Calculated properties

r2SCAN meta-GGA run on Ga4B3As7 [R3m] finished: harmonic average of the effective mass of holes over crystal directions = 0.154 m_e
HSE06 hybrid DFT run on MgMoO4 [I41/a] (remark: doubtful) finished: harmonic average of the effective mass of holes over crystal directions = 1.655 m_e
DFT-LDA run on VPO5 [P4/nmm] (remark: doubtful: it relaxed to a cell whose proportions differ from the given one's by over 8%) finished: harmonic average of the effective mass of holes over crystal directions = 1.716 m_e
DFT (PBEsol) run on Rb2CaZn2S4 [C2/m] (remark: doubtful) finished: harmonic average of the effective mass of holes over crystal directions = 0.941 m_e
TASK run on MgY2SiN4 [I-42m] finished: harmonic average of the effective mass of holes over crystal directions = 1.594 m_e
DFT-LDA run on CuPS3 [P42/mnm], at 4 GPa finished: harmonic average of the effective mass of holes over crystal directions = 1.165 m_e
r2SCAN meta-GGA run on Ba2ZnS3 [Pnma], ε_biax = -0.8% in the (001) plane finished: harmonic average of the effective mass of holes over crystal directions = 0.777 m_e, total energy per atom referenced to zero strain = 0.951 meV per atom, average in-plane stress (tensile positive) = -0.706 GPa
rVV10 run on C9H4Cl3IO [P-1] finished: harmonic average of the effective mass of holes over crystal directions = 2.500 m_e
AK13 run on Al4B3P3As4 [R3m], under uniaxial strain of +0.75% in the [0001] direction finished: harmonic average of the effective mass of holes over crystal directions = 0.357 m_e
DFT (PBEsol) run on Sc4SnSb2Se [I-42m] finished: harmonic average of the effective mass of holes over crystal directions = 0.949 m_e
DFT (PBEsol) run on Zn8SeTe7 [R3m] finished: harmonic average of the effective mass of holes over crystal directions = 0.197 m_e
DFT-LDA run on fcc Ar finished: harmonic average of the effective mass of holes over crystal directions = 1.834 m_e, arithmetic mean of the Voigt and Reuss shear moduli = 3.29 GPa, Young's modulus (Voigt–Reuss–Hill average) = 8.56 GPa, C11 = 9.80 GPa, C12 = 5.90 GPa; vs expt.: shear modulus = 1 GPa (solid, 76.8 K, Hill average of single-crystal elastic constants), Young's modulus = 2.6 GPa (solid, 76.8 K, Hill average of single-crystal elastic constants), C11 = 2.33 GPa (fcc, single crystal, 82 K, Brillouin scattering), C12 = 1.56 GPa (solid, single crystal, 82.3 K, Brillouin scattering)
r2SCAN+D3(BJ) run on C6Br6 [P21/c] finished: harmonic average of the effective mass of holes over crystal directions = 2.070 m_e
HSE06 hybrid DFT run on RbNaIrF6 [P312] (remark: doubtful) finished: harmonic average of the effective mass of holes over crystal directions = 9.228 m_e
r2SCAN+rVV10 run on NaLaAg2Cl6 [R3], at a pressure of 6 GPa (remark: doubtful) finished: harmonic average of the effective mass of holes over crystal directions = 1.426 m_e
r2SCAN meta-GGA run on Y2O2Te [I4/mmm], +2% equibiaxial strain in (110), other strain components zero finished: harmonic average of the effective mass of holes over crystal directions = 0.451 m_e, total energy per atom referenced to zero strain = 9.184 meV per atom, average in-plane stress (tensile positive) = 3.670 GPa
DFT (PBEsol) run on Lu2Cu2SrPbS6 [Amm2], under uniaxial strain of -0.75% in the [100] direction finished: harmonic average of the effective mass of holes over crystal directions = 1.138 m_e, total energy per atom referenced to zero strain = 0.394 meV per atom, uniaxial stress σ (positive in tension) = -0.840 GPa
r2SCAN+D3(BJ) run on C18H14O2Se2 [P-1], ε_biax = -0.75% in the (010) plane (remark: doubtful) finished: harmonic average of the effective mass of holes over crystal directions = 1.329 m_e
AM05 run on Sc2GeO5 [C2/c], -1% uniaxial strain along [010] (remark: doubtful) finished: harmonic average of the effective mass of holes over crystal directions = 2.827 m_e
vdW-DF-C09 run on InSe, isolated sheet, +0.8% uniaxial strain along the shortest lattice vector (remark: doubtful) finished: harmonic average of the effective mass of holes over crystal directions = 3.958 m_e
TASK run on CsHgTlCl6 [P312] (remark: doubtful) finished: harmonic average of the effective mass of holes over crystal directions = 5.804 m_e
DFT (PBEsol) run on TiSiO4 [I41/a], under uniaxial strain of +1.5% in the [110] direction (remark: doubtful) finished: harmonic average of the effective mass of holes over crystal directions = 1.391 m_e
rVV10 run on C28H12F4N4O2S2 [P-1], at a pressure of 1 GPa (remark: doubtful: the gap is so narrow that the bands may be inverted) finished: harmonic average of the effective mass of holes over crystal directions = 1.082 m_e
DFT (PBEsol) run on ZnN6 [C2], ε_biax = +1.6% in the (010) plane finished: harmonic average of the effective mass of holes over crystal directions = 1.834 m_e, total energy per atom referenced to zero strain = 0.314 meV per atom, average in-plane stress (tensile positive) = 0.435 GPa